Task: estimate the MS1 result for MgMoO₄ in I4₁/amd, tetragonal (remark: doubtful: it includes the strain energy of another functional's geometry).
Answer: energy relative to the Cmcm structure 80.20 meV/atom

Task: estimate the r2SCAN+rVV10 result for NbSi in Fm-3m (remark: doubtful: it includes the strain energy of another functional's geometry).
Answer: energy relative to the Cmcm structure 372.3 meV/atom

Task: estimate the HSE06 result for ZrSi in Fm-3m, cubic (remark: doubtful: it includes the strain energy of another functional's geometry).
Answer: energy relative to the Cmcm structure 253.8 meV/atom

Task: estimate the TM result for CoB in I4₁/amd, tetragonal (remark: doubtful: it includes the strain energy of another functional's geometry).
Answer: energy relative to the Cmcm structure 19.92 meV/atom

Q: What does r²SCAN give for InVO₄ in Pnc2, orthorhombic?
A: The energy relative to the Cmcm structure is 60.48 meV/atom.

Task: estimate the r2SCAN-L result for HfSi in F-43m, cubic (remark: doubtful: it includes the strain energy of another functional's geometry).
Answer: energy relative to the Cmcm structure 1179 meV/atom

Task: estimate the HSE06 result for MgSO₄ in F-43m, cubic (remark: doubtful: it includes the strain energy of another functional's geometry).
Answer: energy relative to the Cmcm structure 15.61 meV/atom